First-principles data

Rh4Zn3Ga (P4/mmm)
functional: r2SCAN
(ρλ)_max (worst transport axis): 9.63 ×10⁻¹⁶ Ω m²

MgNi₃Si₂ (#191)
functional: r2SCAN
(ρλ)_max (worst transport axis): 17.6 ×10⁻¹⁶ Ω m²
spin polarization of the current: 0.0 %

CuFeSe₄ (#14)
functional: r2SCAN
(ρλ)_max (worst transport axis): 32.1 ×10⁻¹⁶ Ω m²

VRh₂Pt (#38)
functional: r2SCAN
(ρλ)_max (worst transport axis): 13.1 ×10⁻¹⁶ Ω m²

LaRhSe (#156)
functional: r2SCAN
(ρλ)_max (worst transport axis): 180 ×10⁻¹⁶ Ω m²

molybdenum iron boride (#71)
functional: r2SCAN
(ρλ)_max (worst transport axis): 18.7 ×10⁻¹⁶ Ω m²

BaAgSn2S4 (Cmcm)
functional: r2SCAN+rVV10
(ρλ)_max (worst transport axis): 62.4 ×10⁻¹⁶ Ω m²

Y₂AgO₂ (#139)
functional: r2SCAN
(ρλ)_max (worst transport axis): 986 ×10⁻¹⁶ Ω m²

Co2Rh3 (C2/m)
functional: r2SCAN
(ρλ)_max (worst transport axis): 8.72 ×10⁻¹⁶ Ω m²
spin polarization of the current: -7 %

NiPt₅Sb (#123)
functional: r2SCAN
(ρλ)_max (worst transport axis): 15.0 ×10⁻¹⁶ Ω m²

Sc4Ag3Ga2 (C2/m)
functional: r2SCAN
(ρλ)_max (worst transport axis): 23.5 ×10⁻¹⁶ Ω m²

Ca₃RuC₄ (#12)
functional: r2SCAN
(ρλ)_max (worst transport axis): 363 ×10⁻¹⁶ Ω m²

Ti₂NbCu₂Zn₅ (#127)
functional: r2SCAN
(ρλ)_max (worst transport axis): 28.0 ×10⁻¹⁶ Ω m²

Y₂TiTaSi₂ (#115)
functional: r2SCAN
(ρλ)_max (worst transport axis): 573 ×10⁻¹⁶ Ω m²

Sr3Pd8Pt (R-3m)
functional: r2SCAN
(ρλ)_max (worst transport axis): 42.6 ×10⁻¹⁶ Ω m²

Mn2Pd7Au2 (Imm2)
functional: r2SCAN
(ρλ)_max (worst transport axis): 23.0 ×10⁻¹⁶ Ω m²

Mg₃Pt₂Ga₃ (#63)
functional: r2SCAN
(ρλ)_max (worst transport axis): 21.3 ×10⁻¹⁶ Ω m²

Pd₂PtP (#62)
functional: r2SCAN
(ρλ)_max (worst transport axis): 19.9 ×10⁻¹⁶ Ω m²

MnRuP (#14)
functional: r2SCAN
(ρλ)_max (worst transport axis): 34.8 ×10⁻¹⁶ Ω m²

Y3Ni2Sn3 (Cmcm)
functional: r2SCAN
(ρλ)_max (worst transport axis): 47.2 ×10⁻¹⁶ Ω m²

Ca₂AgIn₅ (#63)
functional: r2SCAN
(ρλ)_max (worst transport axis): 46.6 ×10⁻¹⁶ Ω m²

La₂Y₂Ru (#12)
functional: r2SCAN
(ρλ)_max (worst transport axis): 40.6 ×10⁻¹⁶ Ω m²
spin polarization of the current: -11 %

Ti₂IrPd₂PtAl₂ (#115)
functional: r2SCAN
(ρλ)_max (worst transport axis): 13.2 ×10⁻¹⁶ Ω m²

Sc₂MoFe₃ (#194)
functional: r2SCAN
(ρλ)_max (worst transport axis): 23.0 ×10⁻¹⁶ Ω m²